Calculated properties

formula  system  functional  remark  thermodynamically stable charge state over the entire 4H-SiC band gap [e]
C_Si defect near the polar-face SiO2/4H-SiC interface  Si-terminated (0001) 4H-SiC/SiO2 interface 1, site 3.2 Å from it on the 4H-SiC side, bonded to 4 C  r²SCAN  one site in one model; shallow levels aren't counted  0.00